First-principles data

With r2SCAN, we obtain for Nb3GaB4 [Pmmm] a ρ of 7.44 g cm⁻³, a cohesive energy (E_coh) of 6.50 eV per atom and a total density of states (TDOS) at E_F of 0.474 per eV per atom.
Calculations on PbGeTeO6 [P312] with r2SCAN yield a ρ of 6.77 g cm⁻³, a formation energy with respect to competing phases of -36 meV atom⁻¹ and a cohesive energy (E_coh) of 4.33 eV per atom.
Calculations on Y4HgCl12 [C2/m] with r²SCAN+rVV10 yield a ρ of 3.86 g cm⁻³ and a cohesive energy (E_coh) of 4.52 eV per atom.
Calculations on ScMnB2 [Pnma] with r2SCAN yield a ρ of 4.71 g cm⁻³, a formation energy with respect to competing phases of 62 meV atom⁻¹, a cohesive energy (E_coh) of 5.52 eV per atom and a total density of states (TDOS) at E_F of 0.31 per eV per atom.